DFT results

When Na at the Si position (Na(Si)) in GeSi₃ (P-4m2) (an ordered alloy, on the 2g site with 2 Si + 2 Ge neighbours at a mean 2.38 Å) is calculated with HSE06 (remark: this method missed its lab check), the E(0/+) - E_VBM is 0.23 eV and the E_CBM - E(0/+) is 0.70 eV.

When Pt at the Ga position (Pt(Ga)) in β-Ga₂O₃ (C2/m) (on the Ga site with 6 O neighbours at a mean 2.00 Å, net spin 0 μB at charge +1 and 1 μB at charge 0) is calculated with HISS (remark: this method missed its lab check), the E(0/+) - E_VBM is 4.06 eV and the E_CBM - E(0/+) is 1.33 eV.

When interstitial B in zinc-blende InP (F-43m) is calculated with DD-RSH-CAM (remark: a lower state may be missing; this method missed its lab check), the E(+/3+) - E_VBM is 0.44 eV, the E_CBM - E(+/3+) is 1.01 eV, the E(0/+) - E_VBM is 1.44 eV and the E_CBM - E(0/+) is 0.02 eV.

When a defect pair of Be at the Al position and a vacancy on the Al sublattice (Be(Al)–V(Al)) in AlN (net spin 1 μB at charge +1 and 0 μB at charge 0, in a metastable form at charge +1) is calculated with HSE06 (remark: the same atoms are lower as another defect; may be a broken-symmetry spin state; the spin is unsure), the E(0/+) - E_VBM is 0.54 eV and the E_CBM - E(0/+) is 5.05 eV.

When interstitial Ta in rutile SnO2 (P42/mnm) is calculated with r2SCAN with HSE06 band edges (remark: a lower state may be missing; spin-orbit coupling matters here, and is left out; less sure for a partly filled d or f shell; an unsure finite-size correction; the host's gap may be too narrow), the E(3+/5+) - E_VBM is 2.16 eV and the E_CBM - E(3+/5+) is 0.69 eV.

We ran dielectric-dependent range-separated hybrid r2SCAN on free-standing 2H-WSe₂ monolayer with Co at the W site (remark: such values missed their lab check) and found that its E(2−/−) - E_VBM is 2.35 eV, its E_CBM - E(2−/−) is 0.23 eV and its ε(-1/-2) vs. vacuum is -3.42 eV.

We ran r2SCAN+rVV10 on Zr adatom on a freestanding 1T-phase ZrSe₂ monolayer (remark: such values missed their lab check) and found that its E(+/2+) - E_VBM is 0.23 eV, its E_CBM - E(+/2+) is 0.62 eV, its ε(+2/+1) vs. vacuum is -5.76 eV, its E(0/+) - E_VBM is 0.51 eV, its E_CBM - E(0/+) is 0.33 eV and its ε(+1/0) vs. vacuum is -5.48 eV.

We ran r²SCAN on one N atom replacing one O atom in a-In₂O₃ (at an O site originally bonded to In at 2.12 Å, In at 2.15 Å, In at 2.17 Å, In at 2.47 Å) (remark: a learned potential made the glass; not checked against measurements, and a related check on crystals missed; one site in one model; includes a lasting rearrangement of the glass) and found that its E(−/+) - E_VBM is 1.09 eV.

When interstitial F (Fᵢ) in B3 AlP is calculated with DD-RSH-CAM (remark: a lower state may be missing; this method missed its lab check), the E(−/+) - E_VBM is 0.89 eV and the E_CBM - E(−/+) is 1.60 eV.

We ran G₀W₀@r2SCAN + r2SCAN relaxation energies on B at the O position (B(O)) in hexagonal La₂O₃ (P-3m1) (on the 1a site with 6 La + 6 O neighbours at a mean 2.94 Å) (remark: r2SCAN misplaces the host's 4f levels; the host's gap may be too narrow; not converged with the cell's size; not checked against measurements) and found that its E(3−/2−) - E_VBM is 4.89 eV.

When Hf at the C position (Hf(C)) in 3C-SiC (F-43m) is calculated with HSE06 (remark: spin-orbit coupling matters here, and is left out; less sure for a partly filled d or f shell; a charge may not be stable), the E(3+/4+) - E_VBM is 0.05 eV, the E_CBM - E(3+/4+) is 2.17 eV, the E(2+/3+) - E_VBM is 0.23 eV, the E_CBM - E(2+/3+) is 2.00 eV, the E(+/2+) - E_VBM is 1.56 eV and the E_CBM - E(+/2+) is 0.67 eV.

We ran r2SCAN with HSE06 band edges + a polaron self-interaction correction on Al on Zr's site in ZrSiO4 (I41/amd) (remark: a charge may not be stable; the host's gap may be too narrow; the carriers probably lie mostly on the host's atoms; this method missed its lab check) and found that its E(−/0) - E_VBM is 1.25 eV and its E_CBM - E(−/0) is 5.20 eV.

When interstitial Se inside the layer in free-standing monolayer 1T-PtSe2 is calculated with HSE06 (remark: the same atoms are lower as another defect; such values missed their lab check), the E(+/2+) - E_VBM is -0.51 eV, the E_CBM - E(+/2+) is 2.49 eV, the ε(+2/+1) vs. vacuum is -6.64 eV, the E(0/+) - E_VBM is 0.38 eV, the E_CBM - E(0/+) is 1.60 eV and the ε(+1/0) vs. vacuum is -5.75 eV.

When interstitial vanadium (V, which isn't a vacancy) in diamond cubic Si (Fd-3m) (net spin 4 μB at charge +1 and 5 μB at charge 0) is calculated with r²SCAN (remark: the spin is unsure; this level is far from its measurements; this method missed its lab check), the E(0/+) - E_VBM is 0.57 eV and the E_CBM - E(0/+) is 0.21 eV.

When the Ge monovacancy in free-standing puckered GeS monolayer is calculated with dielectric-dependent range-separated hybrid r2SCAN (remark: the defect holds the carrier little better than the perfect sheet does; an unsure charge correction; such values missed their lab check), the E(+/2+) - E_VBM is -0.38 eV, the E_CBM - E(+/2+) is 3.84 eV and the ε(+2/+1) vs. vacuum is -6.53 eV.

We ran HSE06 on interstitial Mg (Mgᵢ) in h-BN (P6₃/mmc) (remark: a lower state may be missing; the carriers may be the host's own; the host's gap may be too narrow; this method missed its lab check) and found that its E(+/2+) - E_VBM is 3.88 eV, its E_CBM - E(+/2+) is 1.64 eV, its E(0/+) - E_VBM is 4.41 eV and its E_CBM - E(0/+) is 1.11 eV.

We ran r2SCAN+rVV10 with HSE06 band edges on interstitial B (Bᵢ) in monoclinic As₂Se₃ (remark: a lower state may be missing) and found that its E(0/+) - E_VBM is 1.00 eV, its E_CBM - E(0/+) is 1.00 eV, its E(−/0) - E_VBM is 1.27 eV and its E_CBM - E(−/0) is 0.73 eV.

When bismuth ad-atom on a single freestanding sheet of 2H-phase MoTe₂ is calculated with dielectric-dependent range-separated hybrid r2SCAN (remark: the defect holds the carrier little better than the perfect sheet does; such values missed their lab check), the E(−/0) - E_VBM is 1.85 eV, the E_CBM - E(−/0) is 0.05 eV and the ε(0/-1) vs. vacuum is -3.55 eV.

When interstitial Co (Coᵢ) in baddeleyite-type HfO₂ (net spin 2 μB at charge +1 and 1 μB at charge 0, in a metastable form at charge +1) is calculated with HISS (remark: this method missed its lab check), the E(0/+) - E_VBM is 5.29 eV and the E_CBM - E(0/+) is 1.28 eV.

We ran HSEsol on Li at the Zn position (Li(Zn)) in ZnGaInO₄ (P2/m) (with its cations ordered, in its lowest form at each charge) (remark: not checked against measurements) and found that its E(0/+) - E_VBM is 0.12 eV, its linear pressure coefficient of ε(+1/0) − E_VBM is -17 meV/GPa and its pressure derivative of the (+1/0) level depth below the conduction-band minimum is 40 meV/GPa.

When Bi on Mg's site in MgO (Fm-3m) is calculated with G₀W₀@r2SCAN + r2SCAN relaxation energies (remark: spin-orbit coupling matters here, and is left out; the host's gap may be too narrow; not converged with the cell's size; not checked against measurements), the E(0/+) - E_VBM is 6.88 eV.

When the adsorbed S atom on suspended monolayer SnS with the puckered, black-phosphorus-like structure is calculated with r2SCAN+rVV10+SOC (remark: one charge is never the lowest in HSE06 (negative U); such values missed their lab check), the E(2−/−) - E_VBM is 1.54 eV, the E_CBM - E(2−/−) is 0.25 eV and the ε(-1/-2) vs. vacuum is -3.42 eV.

When O interstitial in amorphous In-Ga-O (In:Ga = 1:1) (at a site where it rests at charge 0 as a peroxide ion, with O bonded to In at 2.19 Å, In at 2.24 Å, Ga at 2.33 Å, and O bonded to Ga at 1.87 Å, In at 2.36 Å) is calculated with HSE06 (remark: a learned potential made the glass; not checked against measurements, and a related check on crystals missed; one site in one model), the E(2−/0) - E_VBM is 1.69 eV.

We ran HSE06 on Ta at the Ge position (Ta(Ge)) in rutile GeO₂ (remark: spin-orbit coupling matters here, and is left out; less sure for a partly filled d or f shell; the host's gap may be too narrow; this method missed its lab check) and found that its E(0/+) - E_VBM is 3.65 eV and its E_CBM - E(0/+) is 0.16 eV.